PBE+D3 predicts that GaAl<sub>3</sub>O<sub>6</sub> [R32] (R32-type order, 50% pairs of dissimilar atoms) (remark: doubtful: it includes the strain energy of another functional's geometry) has an energy relative to the ordered R3 structure of 9.038 meV atom⁻¹.

SevenNet-0+D3(BJ) (machine-learned potential) predicts that ScIn<sub>2</sub>GaO<sub>6</sub> [R-3] (R-3-type order, 0% pairs of dissimilar atoms) has an energy relative to the ordered R3 structure of -5.835 meV atom⁻¹.

WC predicts that In<sub>3</sub>GaO<sub>6</sub> [R-3] (R-3-type order, 50% pairs of dissimilar atoms) (remark: doubtful: it includes the strain energy of another functional's geometry) has an energy relative to the ordered R3 structure of 7.723 meV atom⁻¹.

HSE03 gives ScGa<sub>2</sub>AlO<sub>6</sub> [R-3] (R-3-type order, 100% pairs of dissimilar atoms) (remark: doubtful: it includes the strain energy of another functional's geometry) an energy relative to the ordered R3 structure of 13.35 meV atom⁻¹.

DFT-LDA predicts that BiInGa<sub>2</sub>O<sub>6</sub> [R-3] (R-3-type order, 100% pairs of dissimilar atoms) (remark: doubtful: it includes the strain energy of another functional's geometry) has an energy relative to the ordered R3 structure of 7.917 meV atom⁻¹.

SevenNet-l3i5 (machine-learned potential) predicts that InGa<sub>3</sub>O<sub>6</sub> [R-3] (R-3-type order, 12% pairs of dissimilar atoms) has an energy relative to the ordered R3 structure of 2.492 meV atom⁻¹.

DFT (PBE) predicts that Ga<sub>3</sub>AlO<sub>6</sub> [R32] (R32-type order, 50% pairs of dissimilar atoms) has an energy relative to the ordered R3 structure of 6.070 meV atom⁻¹.

r2SCAN meta-GGA predicts that ScAl<sub>3</sub>O<sub>6</sub> [R32] (R32-type order, 38% pairs of dissimilar atoms) (remark: doubtful: it includes the strain energy of another functional's geometry) has an energy relative to the ordered R3 structure of 4.836 meV atom⁻¹.

r2SCAN meta-GGA predicts that Mg<sub>2</sub>TiSiO<sub>6</sub> [R-3] (R-3-type order, 100% pairs of dissimilar atoms) has an energy relative to the ordered R3 structure of 9.786 meV atom⁻¹.

SevenNet-l3i5 (machine-learned potential) predicts that KLiNb<sub>2</sub>O<sub>6</sub> [R3m] (R3m-type order, 20% pairs of dissimilar atoms) has an energy relative to the ordered R3 structure of 304.0 meV atom⁻¹.

GFN1-xTB (tight binding) gives Ga3ScO6 [R32] an energy relative to the ordered R3 structure of 116.6 meV atom⁻¹.

HSE06 hybrid DFT gives Li<sub>2</sub>SbAsO<sub>6</sub> [R-3] (R-3-type order, 100% pairs of dissimilar atoms) (remark: doubtful: it includes the strain energy of another functional's geometry) an energy relative to the ordered R3 structure of 0.087 meV atom⁻¹.